{"compound": "Ta3VC2As2", "space_group": "P3m1", "method": "r²SCAN", "resistivity times mean free path along worst axis [×10⁻¹⁶ Ω m²]": 13.7}